{"formula": "t-ZrO₂ (101) slab in vacuum (P42/nmc, 6 cation layers)", "case": "Al/F codoped, 1 Al for Zr and 1 F for O per 45 Å² cell, cation layer 2, clean, hkl relative to a 3.6 Å × 3.6 Å × 5.2 Å cell", "xc": "LDA on r2SCAN+rVV10 geometries", "remark": "the same calculation in r2SCAN+rVV10 missed its lab check", "Al segregation energy ΔE_seg (mid-film reference, negative when energetically preferred) [eV per Al]": -0.168}